Cu₂ClI (R-3m, #166) was studied in GFN1-xTB (tight binding), where its second-order elastic constant C33 equals 97.65 GPa, its second-order elastic constant C44 equals 25.02 GPa, its Poisson's ratio from the Hill-averaged bulk and shear moduli equals 0.350, its polycrystalline longitudinal sound velocity equals 4.265 km s⁻¹, its polycrystalline shear wave velocity equals 2.050 km s⁻¹ and its Debye temperature from elastic constants equals 250.6 K.
alpha-Zr (P63/mmc) was studied in DFT-PBEsol, where its second-order elastic constant C33 equals 172.7 GPa, its second-order elastic constant C44 equals 22.69 GPa, its Drude ħω_p (rms average over x, y and z) equals 4.134 eV, its intraband plasma energy for polarisation parallel to the basal plane equals 3.957 eV, its Drude ħω_p (c-axis component) equals 4.467 eV and its ρ × λ (directional average) equals 12.67 10⁻¹⁶ Ω m². Experimentally, it has a C33 of 173 GPa and a C44 of 32.14 GPa (α (hcp), single crystal, 298 K, adiabatic).